According to PBEsol, orthorhombic AlSi2Y2 (space group Immm) (+0.5% biaxial strain in the (001) plane) (remark: without LO-TO splitting) has a highest phonon wavenumber at q = 0 (without LO–TO splitting) of 367 cm⁻¹.
According to HSE06, trigonal Al2LaSi2 (space group P-3m1) (+1% biaxial strain in the (0001) plane) (remark: without LO-TO splitting) has a highest phonon wavenumber at q = 0 (without LO–TO splitting) of 367 cm⁻¹.
At the HSE06 level, orthorhombic Co2GaY2 (space group Immm) (remark: without LO-TO splitting) shows a highest phonon wavenumber at q = 0 (without LO–TO splitting) of 292 cm⁻¹.
At the rVV10 level, Ta2Se (space group P4/nmm) (+2.4% uniaxial strain along [100]) (remark: without LO-TO splitting) shows a highest phonon wavenumber at q = 0 (without LO–TO splitting) of 206 cm⁻¹.
According to PBEsol0+SOC, MgCd4O5 (space group I-4) (-0.75% uniaxial strain along [001]) (remark: without LO-TO splitting) has a highest phonon wavenumber at q = 0 (without LO–TO splitting) of 526 cm⁻¹.
According to PBEsol, orthorhombic GaRe5 (space group Cmmm) (+1.5% biaxial strain in the (100) plane) (remark: without LO-TO splitting) has a highest phonon wavenumber at q = 0 (without LO–TO splitting) of 204 cm⁻¹.
According to HSE06, monoclinic BeBrCl3Cu2 (space group Cm) (remark: without LO-TO splitting) has a highest phonon wavenumber at q = 0 (without LO–TO splitting) of 542 cm⁻¹.
At the PBEsol level, orthorhombic Al5InP6 (space group C222) (remark: without LO-TO splitting) shows a highest phonon wavenumber at q = 0 (without LO–TO splitting) of 442 cm⁻¹.